DFT results

When SbAsS₂I₂ (P2₁/m, No. 11) (2/2 superlattice) is calculated with PBE+D3(BJ), the mean Sb–neighbor distance (3 nearest neighbors) is 2.618 Å and the mean As–neighbor distance (3 nearest neighbors) is 2.470 Å.